Fr2NbOF5 (I4mm), -3% uniaxial strain along [100] by r²SCAN => static permittivity 6
Cd<sub>5</sub>MgSSe<sub>5</sub> (R3) by PBEsol (remark: doubtful) => static permittivity 10
Y<sub>2</sub>SiMoO<sub>8</sub> (I-4), +2.4% biaxial strain in the (001) plane, other dimensions held by r²SCAN => static permittivity 16
lutetium oxyselenide (P-3m1) by PBEsol => static permittivity 14
La<sub>4</sub>Se<sub>3</sub>S<sub>3</sub> (Pmc2<sub>1</sub>) by PBEsol (remark: doubtful) => static permittivity 20
Sc<sub>2</sub>InYN<sub>4</sub> (C2/m) by PBEsol (remark: doubtful) => static permittivity 50
Al<sub>2</sub>PAs (P-4m2), at 2 GPa by PBEsol (remark: doubtful) => static permittivity 11
rock-salt strontium oxide by PBEsol => static permittivity 19 [measured: static permittivity 13.3 (273 K, at 2 MHz)]
InAl<sub>2</sub>NP<sub>2</sub> (Imm2) by PBEsol (remark: doubtful) => static permittivity 13
CsCaP (P4/nmm), -1% biaxial strain in the (001) plane by r²SCAN => static permittivity 11
Na<sub>3</sub>AlAs<sub>2</sub> (Ibam) by r²SCAN => static permittivity 15
CsCu<sub>3</sub>SSe (P3m1) by r²SCAN => static permittivity 7
K3GeSe3 (C2/m), -2.4% biaxial strain in the (010) plane by r²SCAN => static permittivity 8
rock-salt magnesium telluride, at 1 GPa by PBEsol => static permittivity 21 [measured: MgTe (β, wurtzite, P63mc) at ambient pressure: static permittivity 6.1]
KYS<sub>2</sub> (R-3m) by PBEsol => static permittivity 12
RbICl (P-1) by PBEsol => static permittivity 8